DFT results

1. Zr3Ir4Ge4 (space group Immm): DFT-r2SCAN crystal density 12.02 g/cm3, average nearest-neighbor distance 2.560 Å, cell length a 3.961 Å, cell length b 7.008 Å, c-axis lattice parameter 13.27 Å, mean distance between the iridium site and the 10 closest atoms 2.756 Å
2. Sr2CaB2Se6 (space group C2/m): N12 electron band mass 0.90 m_0
3. CsVI6 (space group F-43m): DFT (LDA) density of states within about 0.2 eV of the Fermi energy 0.997 states/eV per atom, near-EF spin polarization 55.42 %, maximum atom-resolved spin moment 1.056 μ_B
4. Ru3Rh3Al2 (space group Pmmm): DFT-r2SCAN formation energy per atom -0.2 eV/atom
5. Pt9AuSn2 (space group P4/mmm), +3% biaxial strain in the (001) plane: HSEsol V/N 16 Å³/atom
6. Na4K2I5Cl (space group C2/m), on the lattice of Na4Ag2I5Cl: DFT-r2SCAN electron band mass 0.33 m_0
7. Nb2PtNiCu2Al2 (space group P-4m2): DFT-PBEsol (remark: without LO-TO splitting) maximum zone-center phonon frequency (no LO-TO splitting) 312 cm-1
8. HfCuGe (space group P6_3/mmc): DFT-HSE06 density of states within about 0.2 eV of the Fermi energy 0.297 states/eV per atom
9. Pt5Cu2Al7 (space group Cmmm): DFT-r2SCAN density of states within about 0.4 eV of the Fermi energy 0.229 states/eV per atom
10. C2N4O4S3 (space group C2/c), at 1.5 GPa: r2SCAN+D3(BJ) orientationally averaged effective hole mass (harmonic average) 2.379 m_0
11. MnFe2Si (space group Fm-3m), -1.5% biaxial strain in the (001) plane: DFT-PBEsol crystal density 7.622 g/cm3, average nearest-neighbor distance 2.398 Å, min. Mn–1NN distance 2.398 Å, largest Mn–ligand distance in the first coordination shell 2.398 Å, perpendicular strain ε⊥ along the (001) normal 2.678 %
12. TaNbWMo (space group F-43m): DFT-r2SCAN density of states within about 0.4 eV of the Fermi energy 0.716 states/eV per atom
13. YAlO2S (space group P4mm), -2.4% biaxial strain in the (001) plane: TASK onset of the high-absorption region (α ≥ 10/μm) 5.760 eV, 589 nm reflectivity 11.16 %, index of refraction at 589 nm 2.003, imaginary part of the refractive index at 589 nm 0.000, index of refraction at 193 nm 2.614, imaginary part of the refractive index at 193 nm 0.336
14. Pb4GeS2Se3 (space group R-3m): DFT-r2SCAN calculated direct band gap 0.533 eV
15. Co4Cu (space group I4/m): MACE-MPA-0 (machine-learned potential) elastic modulus C44 123.2 GPa, isotropic Poisson ratio (VRH) 0.289, polycrystalline longitudinal sound velocity 5.740 km s⁻¹, transverse wave speed cT in a polycrystalline solid 3.125 km s⁻¹, Debye characteristic temperature from elastic data 464.6 K
16. GeSi3 (space group Pmmn): GFN1-xTB (tight binding) V/N 23 Å³/atom
17. Ag2CuSn2 (space group I4/mmm): DFT-PBEsol formation energy per atom 0.1 eV/atom
18. Cd2SeTe (space group P-4m2), +3% uniaxial strain along [100], other dimensions held: DFT-PBEsol (remark: doubtful: the gap is so narrow that the bands may be inverted) orientationally averaged effective hole mass (harmonic average) 0.106 m_0
19. TiCr2S6 (space group C2/m), -0.75% uniaxial strain along [010]: r2SCAN+rVV10 total magnetic moment per atom 0.5 μB/atom
20. Ni4Pd3 (space group I4/mmm), on the lattice of Ni4Ag3: DFT-r2SCAN total magnetic moment per atom 0.6 μB/atom
21. Pt2Ni3TiAl6 (space group Amm2), +2.25% uniaxial strain along [100]: rMS-RPBEl (remark: doubtful: the average over energy may be far from the value at the Fermi level itself, and can even change the other way) density of states within about 0.4 eV of the Fermi energy 0.451 states/eV per atom
22. NaHS (space group P4/nmm): r2SCAN+D3(BJ) median optical excitation energy 7.914 eV
23. C11H20P2O3 (space group P1): rVV10 (remark: doubtful) orientationally averaged effective hole mass (harmonic average) 7.497 m_0
24. Zn2V3MnO8 (space group R-3m), +1.5% biaxial strain in the (0001) plane, other dimensions held: DFT-PBEsol total magnetic moment per atom 0.7 μB/atom